InAl₂N₃ (P3m1), -2% strain applied along the [0001] axis | r²SCAN | strain energy: 5.759 meV per atom | uniaxial stress (tension positive): -7.440 GPa